Cu4Zn2Sn2TeS5Se2 (space group P1), middle pair
functional: PBEsol
defect–defect interaction energy (negative if attractive): 0.024 eV

CdZn7Hf4Y4 (space group No. 12), far configuration
functional: CHGNet 0.3.0 (machine-learned potential)
defect–defect interaction energy (negative if attractive): 0.000 eV

Mg2Pb4Se5I (space group P3m1), far pair
functional: PBEsol
remark: doubtful: the cells may differ in a second way, such as a distortion that only some of them made, so their differences needn't come from the stated change
defect–defect interaction energy (negative if attractive): 0.492 eV

Ga2Ag4LaCa5 (space group No. 123), middle impurity pair
functional: TM
remark: doubtful: it includes the strain energy of another functional's geometry
defect–defect interaction energy (negative if attractive): -0.056 eV

In4Ca2O7N (space group No. 8), two dopants in close proximity
functional: r2SCAN
remark: doubtful: it includes the strain energy of another functional's geometry
defect–defect interaction energy (negative if attractive): -0.982 eV

AlNb7B6 (space group No. 2), far configuration
functional: HSE12
remark: doubtful: it includes the strain energy of another functional's geometry
defect–defect interaction energy (negative if attractive): -0.304 eV

BiMg7Te8 (space group No. 115), far configuration
functional: LDA
remark: doubtful: it includes the strain energy of another functional's geometry
defect–defect interaction energy (negative if attractive): -0.290 eV

Fe3Li3Cs3AsS5 (space group No. 1), far configuration
functional: r2SCAN+rVV10
remark: doubtful: it includes the strain energy of another functional's geometry
defect–defect interaction energy (negative if attractive): -0.032 eV

Au2Ag2GaSn7 (space group P1), far pair
functional: SevenNet-0 (machine-learned potential)
remark: doubtful
defect–defect interaction energy (negative if attractive): -0.018 eV

Ga8Pt5NiSr2 (space group No. 8), middle impurity pair
functional: HISS
remark: doubtful: it includes the strain energy of another functional's geometry
defect–defect interaction energy (negative if attractive): -0.252 eV

Mg4B15Ge (space group No. 8), middle impurity pair
functional: HSE06
remark: doubtful: it includes the strain energy of another functional's geometry
defect–defect interaction energy (negative if attractive): -1.315 eV

Rh5PdMo3Zr9 (space group No. 162), two dopants in close proximity
functional: HSE06
remark: doubtful: it includes the strain energy of another functional's geometry
defect–defect interaction energy (negative if attractive): -0.003 eV